Task: estimate the r2SCAN meta-GGA result for an In atom (bonded to 5 O; to 6 O without the defect; 2.40 Å from the defect) at an O vacancy (charge 0; the missing O was bonded to 3 In and 1 Zn; nearest metals In at 2.1 Å, Zn at 2.1 Å, In at 2.1 Å, In at 2.4 Å and In at 3.8 Å) in amorphous In-Zn mixed oxide with a molar In-to-Zn ratio of 5:1 (remark: such values missed their lab check, which had only other elements; a learned potential made the glass; it may ionize in a larger cell).
Answer: C_Q(¹¹⁵In) 233 MHz and asymmetry parameter of the nuclear quadrupole interaction 0.68

Q: What does harmonic transition-state theory on r²SCAN+rVV10//rev-vdW-DF2 give for F loss from TaF5* to give TaF4* and F* on the Al-terminated (110) facet of Al3Ta already carrying 2.9 I adatoms per nm² (1.4 nm² cell) (remark: the same calculation in rev-vdW-DF2 missed its lab check on clean surfaces' barriers; an adsorbed state may be short-lived)?
A: The decadic logarithm of the forward rate coefficient in s⁻¹ at 200 °C is 11.8, the decadic logarithm of the forward rate coefficient in s⁻¹ at 300 °C is 11.9 and the decadic logarithm of the forward rate coefficient in s⁻¹ at 400 °C is 12.1.